Compound, Symmetry, Case, Method, Remark, Formation energy [eV/atom], measured
lead metastannate (PbSnO3), "Amm2, no. 38", -, GGA-PBE, -, -1.4, -
K2LiSb, Cmcm, -, GGA-PBE, -, -0.5, -
Y3Cr3Co5Sn4, "P6_3mc, no. 186", -, GGA-PBE, -, -0.2, -
alpha-quartz silicon(IV) oxide, "P3_121, no. 152", -, r²SCAN, doubtful: it includes the strain energy of another functional's geometry, -2.9, "formation enthalpy = -217 kcal/mol (α-quartz, 298 K)"
RuCoIr, "P3m1, no. 156", -, GGA-PBEsol, not the ground state, 0.1, -
AgCuSn2, P-6m2, -, GGA-PBEsol, -, 0.0, -
InAlN2, "Cm, no. 8", -, PET-OMat-S (machine-learned potential), -, -0.6, -
Ta4Co7P6, "Im-3m, no. 229", -, GGA-PBE, -, -0.5, -
RuPdNi2Ge4, Pm, -, GGA-PBEsol, -, -0.4, -
Ba5Co17Si8, Amm2, -, GGA-PBE, -, -0.2, -
W3GaN, Pm-3m, -, PET-OMat-S (machine-learned potential), -, 0.1, -
Ga2AlAs3, "R3, no. 146", -, PBE+D3(BJ), -, -0.3, -
Ga3AsSb2, P3m1, -, GGA-PBEsol, -, -0.2, -
Ba2Hf7Se16, "R-3, no. 148", -, SevenNet-l3i5+D3(BJ) (machine-learned potential), -, -1.4, -
Fe2Te3O8, "C2/c, no. 15", -, PBE+U, -, -1.6, -
Sr2NbSnO6, "P4/mmm, no. 123", -, GGA-PBEsol, -, -2.6, -
CoCuSi2, Pmn21, -, MACE-MPA-0 (machine-learned potential), -, -0.2, -
TaNbC, "P-3m1, no. 164", -, GGA-PBEsol, -, -0.6, -
TaCrAlC, P63mc, -, DFT-LDA, doubtful: it includes the strain energy of another functional's geometry, -0.3, -
Ba2TiNbO6, "P4/mmm, no. 123", -, GGA-PBEsol, -, -3.1, -
Sr2MgTeO6, "C2/m, no. 12", -, GGA-PBE, doubtful: it includes the strain energy of another functional's geometry, -2.3, -
ScAlO3, I4/mcm, -, DFT-LDA, doubtful: it includes the strain energy of another functional's geometry, -3.5, -
PbPd3Se4, "Pmmm, no. 47", -, MACE-MPA-0 (machine-learned potential), -, -0.3, -
Ni4P3S5, "R3, no. 146", -, MACE-MPA-0 (machine-learned potential), -, -0.3, -
Sn2SSe2Te, P3m1, -, PET-MAD-S 1.6 (machine-learned potential), doubtful: it includes the strain energy of another functional's geometry, -0.1, -
AlB5P6, "Amm2, no. 38", -, rev-vdW-DF2, doubtful: it includes the strain energy of another functional's geometry, 0.1, -
In2AlSb3, "P3m1, no. 156", -, r²SCAN, doubtful: it includes the strain energy of another functional's geometry, -0.2, -
MnPdCoNi5, Pmm2, -, GGA-PBEsol, -, 0.0, -
CdZnSeTe, R3m, -, MACE-MPA-0 (machine-learned potential), -, -0.6, -
Ni4AgCuSn2, "P4/mmm, no. 123", -, revTPSS, doubtful: it includes the strain energy of another functional's geometry, -0.2, -
Ta2Nb4O15, "Cm, no. 8", -, GGA-PBEsol, -, -2.8, -
SnBi2Te4, -, sheet, GGA-PBEsol, -, -0.2, -